Calculated properties

GAM run on Sn₂PbSSeTe (I4mm) finished: ΔEf = -0.30 eV per atom
HSE06 run on VMnGa intermetallic (I4mm), -1.5% uniaxial strain along [001] (remark: without LO-TO splitting) finished: top zone-centre optical mode = 401 cm-1